Task: estimate the LDA result for the AuZn₂Ga(110) surface (P4/mmm) (12.3 Å thin film) (remark: doubtful: it includes the strain energy of another functional's geometry).
Answer: surface energy 0.7 J m-2

Task: estimate the r2SCAN+SOC result for the point defect Ga_B (site 1 of 3) in Nb₂B₃ (C2/c) (1 out of 30) (remark: doubtful: it includes the strain energy of another functional's geometry).
Answer: substitutional energy 3.3 eV

Q: What does r2SCAN+D3(BJ) give for the point defect V_S (q = 0) (site 2 of 9) in Hf₃Zr₂S₉Se (P3m1) (45-atom supercell)?
A: The cell spin magnetic moment is 1.953 μ_B and the max. atomic spin moment ms is 0.307 μ_B.

Q: What does mBEEF give for Ba₆Pt₂PdAu (R3)?
A: The electronic density of states near the Fermi level (within about 0.4 eV) is 0.616 states/eV per atom.

Task: estimate the r2SCAN result for the (110) surface of Fe5O8 (C2/m) (9.5 Å film).
Answer: ⟨dNN⟩ 1.874 angstrom, slab thickness d between the centres of the outermost atoms 8.592 angstrom and minimum nearest-neighbour distance 1.748 angstrom

Task: estimate the r2SCAN+rVV10 result for the (010) surface of IrCo4Al5 (Cmmm) (10.1 Å film).
Answer: workfunction 5.0 eV

Task: estimate the LDA result for the point defect Cu_Mg in MgTi₃C (Pm3̄m) (1 out of 7).
Answer: electronic density of states near the Fermi level (within about 0.4 eV) 0.697 states/eV per atom

Q: What does LDA give for the point defect Sn_Ag (3-fold site) in Ag₄TeO₄S (P2₁3) (1 out of 16)?
A: The calculated maximum gap around the Fermi energy is 1.016 eV and the calculated HOMO-LUMO gap is 0.000 eV.

Task: estimate the PBEsol result for Co4NiCu2 (R-3m).
Answer: softest optical mode frequency at q = 0 (negative if unstable) 62.80 cm^-1

Task: estimate the r2SCAN+SOC result for the point defect Hᵢ (q = 0) in Y₂RhPt₅ (Pbam) (32 atoms per supercell, pure elements as reference) (remark: doubtful: it includes the strain energy of another functional's geometry).
Answer: E_f -0.2 eV

Q: What does PBEsol give for BaAgF₅ (P1̄)?
A: The E_form is -2.3 eV/atom.

Task: estimate the HSE12s result for the (001) surface of Ra2GeO4 (I4/mmm) (20.0 Å film).
Answer: electron affinity 0.7 eV

Task: estimate the SevenNet-0 (machine-learned potential) result for Nb₄Pd₅Pt (Amm2).
Answer: isotropic shear modulus μ (Hill approximation) 30.10 GPa, VRH-averaged elastic modulus E 85.64 GPa, ω_max(Γ) of the simulation cell 163.6 cm^-1, ν_VRH 0.423, polycrystalline longitudinal sound velocity 4.504 km s⁻¹ and isotropic aggregate VS 1.649 km s⁻¹

Task: estimate the PBEsol result for Se substituting for Sb (next to 2 Al and 2 Ga) in GaAl4P2Sb3 (Cm) (1 in 9).
Answer: calculated maximum gap around the Fermi energy 0.531 eV and calculated HOMO-LUMO gap 0.000 eV

Q: What does rev-vdW-DF2 give for Mn2FeSn3 (Cmmm)?
A: The electronic density of states near the Fermi level (within about 0.4 eV) is 0.670 states/eV per atom, the spin polarization ratio near the Fermi energy is -23.80 % and the max. atomic spin moment ms is 2.370 μ_B.

Task: estimate the r2SCAN+rVV10 result for the point defect Hg_Zn (site 1 of 3) in MgCdZn₆S₈ (P4̄2m) (1 out of 12).
Answer: calculated maximum gap around the Fermi energy 2.284 eV and calculated HOMO-LUMO gap 2.284 eV

Task: estimate the r2SCAN result for the (001) surface of V2WSi6 (C222) (6.4 Å film).
Answer: surface energy 2.2 J m-2

Task: estimate the AM05 result for NiAu4Cu5 (P4/mmm).
Answer: electronic density of states near the Fermi level (within about 0.2 eV) 0.363 states/eV per atom

Task: estimate the PBEsol result for the (11-20) surface of Sr2Ag2PBi (P3m1) (4.6 Å film).
Answer: surface energy 0.6 J m-2

Task: estimate the optB88-vdW result for ordered Cd₀.₇₅Zn₀.₂₅Se (I4̄2m) (remark: doubtful: it includes the strain energy of another functional's geometry).
Answer: E_form -0.6 eV/atom

Q: What does HSE06 give for the point defect Cr_W in hexagonal WC (P6̄m2) (1 out of 18)?
A: The electronic density of states near the Fermi level (within about 0.4 eV) is 0.107 states/eV per atom.

Task: estimate the r2SCAN result for a neutral Ni interstitial in WCo4NiSi9 (R3m) (45-atom cell).
Answer: maximum host-atom displacement 0.221 angstrom

Task: estimate the LDA result for a (100) film of MgScZr (about 8 Å thick).
Answer: electronic density of states near the Fermi level (within about 0.2 eV) 1.139 states/eV per atom

Task: estimate the r2SCAN+SOC result for a neutral Sb-on-Ta antisite in Ti2TaSb (P42/mmc) (32-atom cell).
Answer: electronic density of states near the Fermi level (within about 0.4 eV) 1.004 states/eV per atom